Crystal	Symmetry	Case	Functional	Remark	Result
anatase O2Ti	-	(101)-oriented surface, slab: large	BEEF-vdW, on RPBE's structures	-	H2O adsorption energy (BEEF-vdW) -0.60 eV; NH3 adsorption energy (BEEF-vdW) -0.87 eV; BEEF-vdW adsorption energy difference (H2O minus NH3) 0.27 eV
ORbTe2Zr2	P4/mmm	(001)-oriented surface	BEEF-vdW, on RPBE's structures	relaxed again to a volume 9% larger than its try's	H2O adsorption energy (BEEF-vdW) -0.49 eV